We ran DFT (PBEsol) on Cd substituting for In in InAl2P3 (P3m1) (1 in 4) and found that its theoretical max. energy gap near EF is 1.021 eV and its theoretical energy gap between occupied and unoccupied states is 0.000 eV.